Calculated properties

Compound; Functional; Remark; Schottky barrier to the conduction band [eV]; Schottky barrier to the valence band [eV]
In(101) deposited on AlInAs₂(112) [zincblende (110)]; r²SCAN+rVV10 with HSE06 band edges; this method failed a lab check: a barrier's change between two metals on one substrate; 0.749; 0.649